a slab model of the orthorhombic Pca21 HfO$_2$ (001) surface (free-standing, 6 cation layers) (polar axis along c, 4 H$_2$O adsorbed on each surface and 1 H⁺ transferred from the positive to the negative surface per 26 Å² cell) was studied in r2SCAN+rVV10 (remark: not checked against measurements), where its out-of-plane distance between metal-ion layers 1 and 2, numbered from the positively poled face equals 2.514 Å, its out-of-plane distance between metal-ion layers 2 and 3, numbered from the positively poled face equals 2.507 Å, its out-of-plane distance between metal-ion layers 3 and 4, numbered from the positively poled face equals 2.514 Å, its out-of-plane distance between metal-ion layers 4 and 5, numbered from the positively poled face equals 2.520 Å and its out-of-plane distance between metal-ion layers 5 and 6, numbered from the positively poled face equals 2.500 Å.

Within r2SCAN+rVV10, a slab model of the orthorhombic Pca21 ZrO$_2$ (100) surface (free-standing, 6 cation layers) (uncapped slab with 1×2 periodicity, polar axis ∥ c) (remark: not checked against measurements) is found to have a mean interplanar spacing of cation planes 1 and 2 over both film surfaces, indexed from each surface inwards of 2.670 Å, a mean interplanar spacing of cation planes 2 and 3 over both film surfaces, indexed from each surface inwards of 2.660 Å and a mean interplanar spacing of cation planes 3 and 4 over both film surfaces, indexed from each surface inwards of 2.653 Å.